Calculated properties

r2SCAN+rVV10 run on TaGaCo2S6 in P6_3/mmc finished: enthalpy of formation = -0.76 eV/atom